First-principles data

According to r2SCAN meta-GGA, NbCoRhIr (Pmmm) has a magnitude of C_Q(Ir) of 227 MHz and a highest nuclear quadrupole resonance frequency of iridium of 116 MHz.

At the r2SCAN with spin–orbit coupling level, Hf₂FePt₉ (P4/mmm) shows a MAE/V of 0.15 MJ/m³ and a magnetocrystalline anisotropy energy of 0.18 meV per magnetic atom.

At the r2SCAN meta-GGA level, cesium vanadium trioxide (Pbcm) (T = 300 K) shows a lattice thermal conductivity along the a axis of 0.55 W/(m K), a κ_lat (b axis) of 0.76 W/(m K) and a c-axis phonon thermal conductivity k_ph of 2.5 W/(m K).

At the r2SCAN meta-GGA level, recoil-free γ-ray resonance absorption by gold-197 in Hf₄AuC₂N (R-3m) shows an Au Mössbauer ΔE_Q of -4.84 mm/s, an Au-site V_zz of -45.6 ×10²¹ V/m² and an Au quadrupolar asymmetry parameter η_Q of 0.00.

According to r2SCAN meta-GGA, Y2MgIrO6 (R3) has a magnitude of the spin contribution to the iridium magnetic moment in the presence of SOC of 0.11 μB.

At the r2SCAN with spin–orbit coupling level, Fe2Pt9Ag (P4/mmm) shows a MAE/V of -1.78 MJ/m³ and a magnetocrystalline anisotropy energy of -1.0 meV per magnetic atom.

According to r2SCAN with HSE06 band edges, a missing Sr atom (VSr) in Sr₂ScGaS₅ (Cmc2₁) (4a site (0, 0.12, 0), most favorable growth conditions for the defect) (remark: further charges may be stable) has an E_f(q = +2, E_F = E_VBM) of 1.00 eV.

At the r2SCAN+rVV10 level, Hg₃SnTe₂F₆ (P-3m1) shows a Hg-site V_zz of -63.7 ×10²¹ V/m², a Hg quadrupolar asymmetry parameter η_Q of 0.25, a magnitude of C_Q(Hg) of 596 MHz and a highest nuclear quadrupole resonance frequency of mercury of 301 MHz.

At the r2SCAN with spin–orbit coupling level, WMo2O6 (P42/mnm) shows a m_L(Mo) with spins along the c direction of -0.065 μB and an orbital moment μ_L of Mo for spins parallel to the a axis of -0.065 μB.

At the r2SCAN meta-GGA level, TiFePtZn (F-43m) shows a total density of states (TDOS) at E_F of 0.32 per eV per atom and a bare Sommerfeld coefficient of 3.04 mJ/(mol K²).

At the r2SCAN with spin–orbit coupling level, Ti₅Fe₄Ga (P4/mmm) shows a MAE/V of 0.14 MJ/m³ and a magnetocrystalline anisotropy energy of 0.031 meV per magnetic atom.

According to r2SCAN meta-GGA, recoil-free γ-ray resonance absorption by gold-197 in SrAgAu₂Ga (I-4m2) has an Au Mössbauer ΔE_Q of -2.18 mm/s, an Au-site V_zz of -20.2 ×10²¹ V/m² and an Au quadrupolar asymmetry parameter η_Q of 0.31.